SrCoAl2 (Cmcm) by r2SCAN → average Sr Bader charge 1.30 e, average Co Bader charge -2.92 e, average Al Bader charge 0.81 e
LaNaTe2O6 (C2/c) by r2SCAN → average Na Bader charge 0.88 e, average La Bader charge 2.25 e, average Te Bader charge 2.33 e, average O Bader charge -1.30 e